Calculated properties

Task: estimate the rev-vdW-DF2 result for solid Sn(OCH2tBu)2 (molecules joined by long bonds, space group P1, 2 formula units per primitive cell) (remark: this method missed its lab check on differences between like compounds; the molecule's bonding changes as it leaves the crystal; this functional's sublimation energies depend on the pseudopotentials).
Answer: static sublimation energy (no vibrations) 171.1 kJ/mol, sublimation enthalpy at 298 K 167.1 kJ/mol, energy to separate the crystal into unrelaxed molecules 229.9 kJ/mol and energy change of a free molecule on relaxing from its shape in the crystal -58.8 kJ/mol

Task: estimate the CCSD(T) with measured sublimation enthalpies and rev-vdW-DF2's formation energy of the solid result for the reaction NbCl5(g) + 9/2 SiH3CH3(g) → NbSi2(s) + 5/2 SiCl2(g) + 27/4 H2(g) + 9/2 CH3(g).
Answer: reaction enthalpy at 298 K 9.55 eV

Task: estimate the PBEsol on r2SCAN+rVV10 geometries result for a vacuum-separated HfO₂ (001) slab containing 6 cation planes and constructed from the non-centrosymmetric orthorhombic structure (space group Pca2_1) (c as the polar axis, (1×2) cell, adsorbates: 2 OH⁻ (positive face) and 2 H⁺ (negative face), defects per 52 Å² cell: 1 Mg_Hf and 1 V_O, dopant site: outermost cation layer at the negative polar face) (remark: the same calculation in r2SCAN+rVV10 missed its lab check; the doped film is only metastable with the dopants in the middle).
Answer: segregation energy from the film's middle (negative if favorable) -0.979 eV per Mg

Task: estimate the transition-state theory on rev-vdW-DF2//r2SCAN+rVV10 (no better than guessing on published processes) result for the initial uptake of pentakis(dimethylamido)tantalum after the inhibitor butanethiol (100 Pa; a layer with a one-molecule gap in each cell wherever it stays) on Cu(111) (bare) versus SiOCH, represented by methylated amorphous SiO₂ with 2.8 Si–CH₃ and 1.4 OH per nm² (partial pressure of the precursor: 10 Pa) (remark: this method missed its lab check on sticking probabilities; first steps on ideal surfaces, not a film's selectivity; one patch of a glass that a learned potential made; the limits are for a further step that takes 1 s or no time; the slab may have a lower form; this approach missed its lab check on selectivity; uptake on Cu(111) is rough).
Answer: lower limit of log10 of the uptake rate on Cu(111) over that on SiOCH (150 °C) -39.6, lower limit of log10 of the uptake rate on Cu(111) over that on SiOCH (250 °C) -33.1, upper limit of log10 of the uptake rate on Cu(111) over that on SiOCH (150 °C) -31.2 and upper limit of log10 of the uptake rate on Cu(111) over that on SiOCH (250 °C) -26.3

Task: estimate the ωB97M-V//ωB97X-D3(BJ) result for RuO₃⁻(g) → RuO₂(g) + O⁻(g) (remark: not checked against measurements; unsure, as CCSD(T) disagrees).
Answer: dissociation energy at 0 K 5.58 eV

Task: estimate the RPBE//rev-vdW-DF2 result for the reaction Ru(EtCp)2* → Ru(cyclo[C(CHCH3)CHCHCHCH])(EtCp)* + H* on Ru(0001) precovered with 5.0 H per nm² (1.59 nm² surface supercell) (remark: the search may have missed a lower arrangement of the layer).
Answer: energy of the transition state less that on the clean surface, both relative to the gas 0.14 eV

Q: What does RPBE give for SiH3Me adsorbed on bare Cu(111) (molecularly adsorbed at 1.14 per nm²)?
A: The shortest bond from adsorbate H to surface Cu is 1.66 Å.

Q: What does optB88-vdW//r2SCAN+rVV10 give for H2 adsorbed on pristine Pt(111) (1.07 nm² surface unit cell) (remark: not checked against measurements; its electronic state is in doubt)?
A: The molecular adsorption energy (negative if bound) is -0.07 eV.

Q: What does HSE06 on r2SCAN geometries give for tetragonal SnO₂ (P42/mnm) with 6.25% of the Sn atoms replaced by W (1.7×10²¹ cm⁻³) (neutral dopants in a periodic supercell, undoped r2SCAN lattice parameters, without SOC) (remark: not checked against measurements)?
A: The calculated band gap of the undoped host is 2.827 eV.

Task: estimate the B3LYP-D4/C-PCM result for the second transition state in the aqueous cleavage of the Si-O bond of Si(CH3)(OH)2-OSi(OH)3 (a cluster model of a low-k organosilicate) by water (3 further explicit waters, in pure water, associative path; at this point: Si-O breaks and H transfer).
Answer: Si-O distance (bond to the leaving group) 2.026 Å and magnitude of the imaginary frequency 424 cm-1

Q: What does RPBE on r2SCAN geometries give for neutral V(Mo) in hexagonal molybdenum phosphide (No. 187) (rich conditions defined by equilibrium with the elemental solids or by vacancy formation energies falling to zero, other intermetallic or compound phases disregarded) (remark: not checked against measurements)?
A: The formation energy (Mo-rich) is 2.08 eV and the formation energy (P-rich) is 0.82 eV.

Task: estimate the r2SCAN+rVV10 result for a ferroelectric o-phase (Pca21) Hf₀.₅Zr₀.₅O₂ (001) layer between two grounded Ir (110) contacts (8 cation planes thick, ordered alloy, fcc Ir strained to fit the film, abrupt single-domain model, polarization counted from cubic fluorite, polarized from bottom to top, with one O moved from the film's outermost layer into the electrode at the bottom interface, one per 79 Å², neutral cell, planes counted from the interface that the polarization points away from) (remark: not checked against measurements).
Answer: mean cation Bader charge in cation plane 7 2.67 e and mean cation Bader charge in cation plane 8 2.44 e

Q: What does RPBE//rev-vdW-DF2 give for the reaction HF* → F* + H* on Mo/N-terminated β-Mo2N(001) (remark: not checked against measurements)?
A: The reaction energy (each species adsorbed separately) is -1.35 eV.

Task: estimate the optB88-vdW//PBE0-D3(BJ) result for the gas-phase reaction CH3CH(CH3)NCHCH3 → CH3CHCH2 + CH3CHNH (remark: the same calculation in ωB97M-V missed its lab check on main-group barriers).
Answer: activation enthalpy at 298 K (one step) 238.8 kJ/mol

Task: estimate the r²SCAN result for a Ga atom (bonded to 4 O at 1.81 to 1.90 Å) in In-Ga-Zn oxide (amorphous, 1:3:6 metal atomic ratio) (pristine structure from quench run 4) (remark: such values missed their lab check; a learned potential made the glass).
Answer: quadrupole coupling C_Q of ⁷¹Ga -14.3 MHz and field-gradient asymmetry η 0.37

Q: What does rev-vdW-DF2 give for Ir(C2H5)(CO)3 adsorbed on Ir(111) (remark: a ligand is bound by another atom than usual; some starts fell apart, so it may be short-lived)?
A: The shortest bond from adsorbate Ir to surface Ir is 2.54 Å, the shortest bond from adsorbate C to surface Ir is 1.96 Å, the longest Ir-C bond length within the adsorbate is 2.10 Å, the C-C bond length within the adsorbate is 1.52 Å, the longest C-O bond length within the adsorbate is 1.26 Å and the Ir-O bond length within the adsorbate is 2.20 Å.

Task: estimate the r2SCAN-D4//ωB97X-D3(BJ) result for the gas-phase dissociation GaMe(NMe3) → Ga(NMe3) + CH3 (remark: not checked against measurements).
Answer: bond dissociation energy at 0 K 2.42 eV

Task: estimate the HSE06 (partly with r2SCAN force constants) + T-matrix and Boltzmann transport result for N on O's site in bixbyite In2O3 (Ia-3) (neutral, 1 unpaired electron, 1e20 defects/cm³, 300 K, relaxation-time approximation) (remark: the same calculation in r2SCAN missed its lab check; leaves out scattering by the defect's spin or reorientation).
Answer: phonon frequency (below which 50% of the heat is carried) 1.5 THz and phonon mean free path (below which 50% of the heat is carried) 120 nm

Q: What does HSE06 ΔSCF on r2SCAN+rVV10 geometries give for an Al atom (in C4H10AlO; bonded to O and C, and to 2 N of the surface) of the adsorbed product of the step N-H* + AlMe2(OiPr) → N-AlMe(OiPr)* + CH4 on AlN(101̄0) with one NH₂ adsorbed at each top-layer Al site and one H at each top-layer N site (coverage 1.08 × 10¹⁴ cm⁻²) (remark: not checked against measurements; the product may have lower forms)?
A: The core-level Al 2p3/2 binding-energy shift (relative to Al bonded to O and 2 C in gaseous AlMe2(OiPr)) is -1.90 eV.

Q: What does ωB97M(2)//PBE0-D3(BJ) give for the gas-phase reaction SiMe2(NMe2)2 + HF → SiMe2F(NMe2) + HNMe2 (remark: not checked against measurements; the barrier from the reactants' complex may be much higher)?
A: The activation enthalpy at 298 K (one step, from separated reactants) is 9.6 kJ/mol.

Q: What does rev-vdW-DF2 give for the reaction SiF3I* → SiF3* + I* on Si-terminated TaSi2(10-12)?
A: The Si-I distance in the transition state (breaking bond) is 2.58 Å, the magnitude of the transition state's imaginary frequency (rigid slab) is 64 cm-1, the net Bader charge on the adsorbate in the transition state is -0.17 e and the zero-point correction to the forward barrier is -0.02 eV.

Q: What does r2SCAN on r2SCAN+rVV10 geometries give for an O atom (in a molecule with no bond to the surface; bonded to H and C; accepting 2 H bonds from O, donating an H bond to O) of intact adsorbed EtOH on (0001)-oriented α-Al₂O₃ with its surface hydroxylated to 15.3 bridging OH per nm² (coverage 0.73 × 10¹⁴ cm⁻²)?
A: The Bader charge of O (ground state) is -1.24 e, the Bader charge of O (with the core hole, counting its charge) is -0.73 e and the adsorbate's gain of Bader electrons with the core hole (which overstates the charge transfer) is 0.13.

Task: estimate the DFT-LDA result for wurtzite AlN with Hf on 12.5% of the cation sites and compensating vacancies on 4.17% of the cation sites (stress-free, one quasi-random Al40Hf6N48 cell, lowest unconstrained path found for polarization reversal in 48 formula units) (remark: not checked against measurements).
Answer: switching barrier 70.8 meV per formula unit

Q: What does GGA-PBEsol give for arsenic substituted for silicon at the coherent interface between C54-phase TiSi₂(001) and oxygen-terminated alpha-quartz SiO₂(0001) (one solute atom in 0.59 nm², cells matched 1:1 at the surfaces, in-plane twist 0.1°, SiO₂ strains -2.9% and -3.4%, abc setting ordered shortest to longest) (remark: the same calculation in r2SCAN missed its lab check; an idealized interface, with no sites tried inside the SiO2; the conductor would break within itself first; the fracture surfaces are metastable; the bare oxygen-rich face may have a lower form)?
A: The Rice-Wang change in the work of separation per solute atom (negative if embrittling) (solute on the TiSi2 fracture surface) is -0.54 eV.